Computed values

planar-constrained hexagonal h-AlN with 16.7% of the cations replaced by Mg and 16.7% by Hf, on a wurtzite-phase (0001) template at +1% epitaxial strain, single quasirandom Al<sub>32</sub>Mg<sub>8</sub>Hf<sub>8</sub>N<sub>48</sub> supercell | HSE06 on r2SCAN+rVV10 geometries (remark: this method missed its lab check) | calculated energy band gap (counting any defect levels) 1.95 eV
Na-substituted perovskite KTaO<sub>3</sub> (2 Na on K sites per 8 formula units), SG P4/mmm, 1 SQS cell, unstressed | HSE06 on r2SCAN+rVV10 geometries (remark: not checked against measurements; its symmetry isn't settled) | calculated energy band gap 3.63 eV
tetragonal (P42/nmc) Hf<sub>0.5</sub>Zr<sub>0.5</sub>O<sub>2</sub> co-doped with 3.12 at.% Al and 3.12 at.% P (cation basis), cell and ions relaxed to zero stress, single Hf<sub>15</sub>Zr<sub>15</sub>AlPO<sub>64</sub> SQS cell | HSE06 on r2SCAN+rVV10 geometries (remark: not checked against measurements; the tetragonal cell is distorted, and is tetragonal only on average) | calculated energy band gap (counting any defect levels) 5.78 eV
layered hexagonal (held flat) AlN with Mg on 16.7% of the cation sites and Zr on 16.7% of the cation sites, clamped to the wurtzite phase's (0001) plane at +3% biaxial strain, one quasi-random Al32Mg8Zr8N48 cell | DFT (LDA) (remark: the same calculation in HSE06 missed its lab check) | calculated energy band gap (counting any defect levels) 0.67 eV
bilayer of MoSiGeN4 (N-Si-N-Mo-N-Ge-N from the bottom) on WSi2N4 in AbBcBbA CaAbAaC stacking, stacking sequence read from the bottom up, capital letters denote anions, lattice-matched by strain | HSE06 on r2SCAN+rVV10 geometries (remark: not checked against measurements) | calculated energy band gap 1.96 eV
polar orthorhombic ZrO<sub>2</sub> (space group Pca2_1) with 3.12% of the cations replaced by Sr and 6.25% by Ta, cell and ions relaxed to zero stress, single Zr<sub>29</sub>Ta<sub>2</sub>SrO<sub>64</sub> SQS cell | HSE06 on r2SCAN+rVV10 geometries (remark: not checked against measurements) | calculated energy band gap (counting any defect levels) 5.22 eV
Ruddlesden-Popper Sr5Ti4O13 with 2 Ba for Sr in 2 formula units, lowest arrangement found, stress-free, space group Aea2 | DFT (LDA) (remark: not checked against measurements) | calculated energy band gap 1.72 eV
tetragonal P42/nmc phase of ZrO<sub>2</sub> with 3.12% of the O sublattice left vacant without charge compensation, in its most stable orientation for a coherent match to the (111) plane of the polar polymorph under 0% biaxial strain, Zr<sub>32</sub>O<sub>62</sub> supercell | DFT (LDA) (remark: not checked against measurements) | calculated energy band gap (counting any defect levels) 0.82 eV
tetragonal (P42/nmc) Hf<sub>0.5</sub>Zr<sub>0.5</sub>O<sub>2</sub> co-doped with 3.12 at.% Sr and 3.12 at.% W (cation basis), cell and ions relaxed to zero stress, single Hf<sub>15</sub>Zr<sub>15</sub>SrWO<sub>64</sub> SQS cell | DFT-HSE06 (remark: not checked against measurements; the tetragonal cell is distorted, and is tetragonal only on average) | calculated energy band gap (counting any defect levels) 4.51 eV
antipolar orthorhombic Pbca Hf<sub>0.5</sub>Zr<sub>0.5</sub>O<sub>2</sub> with a thulium cation fraction of 6.25% and a compensating oxygen-vacancy concentration of 1.56% of O sites, cell and ions relaxed to zero stress, single Hf<sub>15</sub>Zr<sub>15</sub>Tm<sub>2</sub>O<sub>63</sub> SQS cell | HSE06 on r2SCAN+rVV10 geometries (remark: not checked against measurements; 4f levels left out) | calculated energy band gap (counting any defect levels) 5.03 eV
polar orthorhombic (Pca21) Hf0.5Zr0.5O2 with Y on 9.38% of the cation sites and V on 9.38% of the cation sites, stress-free, one quasi-random Hf13Zr13Y3V3O64 cell | HSE06 on r2SCAN+rVV10 geometries (remark: not checked against measurements; the polar phase is strongly distorted) | calculated energy band gap (counting any defect levels) 3.53 eV
HfO<sub>2</sub>:Y,V (3.12 and 3.12 cat%, respectively) in the monoclinic P21/c phase, cell and ions relaxed to zero stress, single Hf<sub>30</sub>YVO<sub>64</sub> SQS cell | HSE06 on r2SCAN+rVV10 geometries (remark: not checked against measurements) | calculated energy band gap (counting any defect levels) 2.89 eV
planar-constrained hexagonal h-AlN with 16.7% of the cations replaced by Zn and 16.7% by Ti, on a wurtzite-phase (0001) template at -2% epitaxial strain, single quasirandom Al<sub>32</sub>Zn<sub>8</sub>Ti<sub>8</sub>N<sub>48</sub> supercell | HSE06 on r2SCAN+rVV10 geometries (remark: this method missed its lab check) | calculated energy band gap (counting any defect levels) 1.80 eV
a bilayer of ZrSSe (S-Zr-Se from the bottom) on ZrSe2 in AbC BaC stacking, sites lettered from the bottom, anions in capitals, strained to a common lattice | HSE06 on r2SCAN+rVV10 geometries (remark: not checked against measurements) | calculated energy band gap 1.08 eV
perovskite BaTiO3 with 1 In for Ti and 1 Nb for Ti in 8 formula units, lowest arrangement found, stress-free, space group Cm | DFT-PBEsol (remark: not checked against measurements) | calculated energy band gap 2.07 eV
a bilayer of PtSSe (S-Pt-Se from the bottom) on ZrS2 in AbC AbC stacking, sites lettered from the bottom, anions in capitals, strained to a common lattice | r2SCAN+rVV10 (remark: not checked against measurements) | calculated energy band gap 0.95 eV
non-polar orthorhombic (Pbcn) HfO2 with Se on 3.12% of the anion sites, supercell of Hf<sub>32</sub>O<sub>62</sub>Se<sub>2</sub>, σ<sub>ij</sub> = 0 for all components | DFT-r2SCAN (remark: not checked against measurements) | calculated energy band gap (counting any defect levels) 3.19 eV
polar orthorhombic (Pca21) ZrO2 with Sc on 12.5% of the cation sites and compensating vacancies on 3.12% of the O sites, (111) film at 0% biaxial strain, one quasi-random Zr28Sc4O62 cell, uniform polarization reversal with oxygen crossing the cation planes, through Pbcm | HSE06 on r2SCAN+rVV10 geometries (remark: the polar phase is strongly distorted) | calculated energy band gap (at the transition state) 4.64 eV
polar orthorhombic (Pca21) HfO2 with Y on 12.5% of the cation sites and compensating vacancies on 3.12% of the O sites, (001) film at 0% biaxial strain, one quasi-random Hf28Y4O62 cell, uniform polarization reversal with oxygen crossing the cation planes, through Pbcm | HSE06 on r2SCAN+rVV10 geometries | calculated energy band gap (at the transition state) 4.87 eV
antipolar orthorhombic Pbca ZrO<sub>2</sub> with a europium cation fraction of 6.25% and a compensating oxygen-vacancy concentration of 1.56% of O sites, cell and ions relaxed to zero stress, single Zr<sub>30</sub>Eu<sub>2</sub>O<sub>63</sub> SQS cell | HSE06 on r2SCAN+rVV10 geometries (remark: not checked against measurements; 4f levels left out) | calculated energy band gap (counting any defect levels) 4.92 eV